DFT results

Crystal & System & Theory & Remark & E$_{elec}$(products) − E$_{elec}$(reactants) [eV] & ΔG$_{rxn}$ (200 °C, each gas at 1 bar) [eV] & ΔG$_{rxn}$ (300 °C, each gas at 1 bar) [eV] & ΔG$_{rxn}$ (400 °C, each gas at 1 bar) [eV] \\
\hline
reaction Sc(Me-amd)3(g) + 3 SiH2I2(g) → ScSi(s) + 2 SiHI3(g) + 4 C2H2(g) + 4 HCN(g) + 19/2 H2(g) + N2(g) & Me-amd: N,N'-dimethylacetamidinate & optB88-vdW//rev-vdW-DF2 & this method missed its lab check, putting depositions too far uphill & 20.32 & 7.16 & 4.91 & 2.64 \\
reaction Ti(CH3)2Cp2(g) + SiH3CH3(g) → TiSi(s) + 16/7 CpH(g) + H2(g) + 11/7 CH4(g) & - & RPBE//rev-vdW-DF2 & this method missed its lab check, putting depositions too far uphill & -0.28 & -2.11 & -2.48 & -2.83 \\
the reaction Hf(N(CH3)2)4(g) + SiH4(g) → HfSi(s) + 4 CH3NCH2(g) + 4 H2(g) & - & r2SCAN+rVV10//rev-vdW-DF2 & this method missed its lab check, putting depositions too far uphill & 5.41 & 0.90 & 0.11 & -0.69 \\
reaction 5 MoH2Cp2(g) + 3 SiCl4(g) + 28/3 H2(g) → Mo5Si3(s) + 50/3 CH3CCH(g) + 12 HCl(g) & - & r2SCAN+rVV10//rev-vdW-DF2 & this method missed its lab check, putting depositions too far uphill & 28.74 & 17.30 & 14.87 & 12.47 \\
the reaction Cu(hfac)2(g) + 16/3 NH3(g) → Cu(s) + 3 C2H2(g) + 4 CO(g) + 8/3 N2(g) + 12 HF(g) & hfac: hexafluoroacetylacetonate & optB88-vdW//rev-vdW-DF2 & this method missed its lab check, putting depositions too far uphill & 8.00 & -4.63 & -6.98 & -9.35 \\
the reaction PtF6(g) + 3 CH3CH(CH3)OH(g) → Pt(s) + 3 CH3C(CH3)O(g) + 6 HF(g) & - & r2SCAN+rVV10//rev-vdW-DF2 & this method missed its lab check, putting depositions too far uphill & -6.21 & -10.16 & -10.91 & -11.66 \\
the reaction 13/2 [AlH(CH3)2]2(g) + [NiCl2]2(g) → Ni2Al3(s) + 6 Al(CH3)3(g) + 4 Al(CH3)2Cl(g) + 13/2 H2(g) & - & rev-vdW-DF2 & this method missed its lab check, putting depositions too far uphill & -5.49 & -11.76 & -12.96 & -14.16 \\
reaction 1/2 [NiCl2]2(g) → Ni(s) + Cl2(g) & - & RPBE//rev-vdW-DF2 & this method missed its lab check, putting depositions too far uphill & 1.18 & 1.05 & 1.03 & 1.01 \\